1. Ti2CSb [R-3m], (11-20) surface plane, 6.4 Å slab: rev-vdW-DF2 (remark: doubtful: it includes the strain energy of another functional's geometry) E_surf 1.81 J/m2
2. Fe5Co6Al [Immm]: HSEsol electronic density of states near the Fermi level (within about 0.4 eV) 0.119 states/eV per atom, spin polarization near the Fermi level 91.53 %, largest on-site spin moment 3.244 Bohr magnetons
3. CrNiP [Pnma], (010) surface, 3.5 Å film: r²SCAN (remark: not the ground state) electronic density of states near the Fermi level (within about 0.2 eV) 0.542 states/eV per atom, spin polarization near the Fermi level 44.76 %, largest on-site spin moment 3.576 Bohr magnetons
4. RbCaCl3 [P4/mbm], (101) surface, 8.7 Å film: HSE VBM depth below vacuum 8.03 eV
5. TiRh5Ga4 [P4/mmm], (110) surface plane, 6.2 Å slab: HSE workfunction 4.65 eV
6. Ti2Rh [I4/mmm]: GGA-PBEsol electronic density of states near the Fermi level (within about 0.4 eV) 0.628 states/eV per atom
7. FeN4 [P-1], (110) surface plane, 3.6 Å slab: r²SCAN computed band gap E_g 0.21 eV
8. Fe6Co4PtNi [P4mm], Ir_Co defect (site 1 of 4), dopant: Ir, 25%: DFT-LDA electronic density of states near the Fermi level (within about 0.4 eV) 1.165 states/eV per atom, spin polarization near the Fermi level -57.52 %, total spin magnetic moment of the cell 24.08 Bohr magnetons, largest on-site spin moment 2.978 Bohr magnetons
9. Nb2Si3C5 [P3m1]: PET-OMAD-S (machine-learned potential) elastic stiffness coefficient c44 43.23 GPa, Poisson's ratio (Hill) 0.322
10. Cd4FeOTeSe3 [P1]: SCAN+rVV10 (remark: doubtful: the run may have ended in a false, metastable or unconverged electronic or spin state) electronic density of states near the Fermi level (within about 0.4 eV) 0.280 states/eV per atom, spin polarization near the Fermi level -97.12 %
11. MoBiO4 [Pnc2], Bi_Mo^0 defect, 24-atom cell, μ_i = μ_i(pure element): GGA-PBEsol (remark: doubtful) energy of formation 0.99 eV
12. VSnPt2Se8 [C2/m], sheet, 1-layer-thick film: rVV10 E_f -0.24 eV atom⁻¹
13. Ca2SnTe3 [Immm], (100) surface plane, 8.9 Å slab: HSE mean nearest-neighbour (NN) spacing 3.010 angstrom, film thickness measured between the outermost atomic centers 7.116 angstrom, minimum atomic pair distance r_min 2.967 angstrom
14. Ga4BAs4Sb [R3m], (11-20) surface plane, 3.9 Å slab: HSE electron affinity (EA) 3.59 eV
15. AuCoO2 [P63/mmc], Ni substituting for Co, 1 in 8: r²SCAN a 2.893 angstrom, c-axis lattice parameter 12.14 angstrom, average distance from the impurity site to the 6 nearest atoms 1.970 angstrom, volumetric strain based on volume per atom 0.452 %
16. NbPtS3Te [Pm]: PBEsol+DMFT largest long-lived d-shell local moment in the paramagnetic state 0.142 Bohr magnetons, largest instantaneous d-shell moment m_inst 1.692 Bohr magnetons, quasiparticle mass renormalisation 1.064
17. Au5Sn [R32]: r²SCAN+rVV10 electronic density of states near the Fermi level (within about 0.4 eV) 0.272 states/eV per atom
18. TiGe, (001) film, ~9 Å thick: optB86b-vdW computed band gap E_g 0.00 eV
19. InAl3P2As2 [R3m], Si_P defect (next to 1 Al and 3 In), site fraction 1/8: HSE (remark: doubtful) computed largest E_g near the Fermi energy 1.248 eV, total spin magnetic moment of the cell 0.000 Bohr magnetons, largest on-site spin moment 0.000 Bohr magnetons
20. AsP3 [Cm], sheet, 1-layer-thick film: PET-MAD-S 1.6 (machine-learned potential) (remark: doubtful: it includes the strain energy of another functional's geometry) E_f 0.08 eV atom⁻¹
21. PtCu3Al4 [Im-3m]: r²SCAN volume per atom 13.3 Å^3/atom
22. Cs2GeF2Cl4 [I4/mmm], (100) surface plane, 10.5 Å slab: HSE mean nearest-neighbour (NN) spacing 2.399 angstrom, film thickness measured between the outermost atomic centers 10.23 angstrom, minimum atomic pair distance r_min 1.793 angstrom
23. TiRuIrSn [I-4m2], Al substituting for Sn, 1 in 8: r²SCAN a 4.240 angstrom, c-axis lattice parameter 6.849 angstrom, average distance from the impurity site to the 12 nearest atoms 2.760 angstrom, volumetric strain based on volume per atom -1.174 %
24. TiVCrMn [P4mm], W_Mn defect, site fraction 1/8: PET-OMat-S (machine-learned potential) substitution energy E_sub 1.01 eV
25. LiO2Cl [P42/ncm], sheet, 3 layers: MVS electron affinity (EA) 1.65 eV
26. PbSn2SSe2 [I4/mmm]: DFT-LDA (remark: doubtful: it includes the strain energy of another functional's geometry) E_f -0.55 eV atom⁻¹
27. alpha-WB [I41/amd], (100) surface, 6.2 Å film: PET-MAD-S 1.6 (machine-learned potential) E_surf 3.72 J/m2
28. MgSc2GeO6 [R3]: evGW0@PBEsol computed largest E_g near the Fermi energy 6.837 eV, computed electronic gap between occupied and empty levels 6.837 eV
29. TiCoAl [Cmcm]: r²SCAN a 3.880 angstrom, lattice parameter b 10.38 angstrom, c-axis lattice parameter 4.010 angstrom
30. Mg2VO3 [Immm], Vac_V^0 defect, 48-site supercell: r²SCAN total spin magnetic moment of the cell 1.097 Bohr magnetons, largest on-site spin moment 2.294 Bohr magnetons
31. ordered WGe0.5Si1.5 [P21/m], V_Si^0 defect (site 1 of 3), 24-atom cell, μ_i = μ_i(pure element): HSE (remark: doubtful: it includes the strain energy of another functional's geometry) energy of formation 2.87 eV
32. ZrRhCuIn [F-43m], (110) surface, 11.3 Å film: MS-PBEl (remark: doubtful: it includes the strain energy of another functional's geometry) E_surf 1.49 J/m2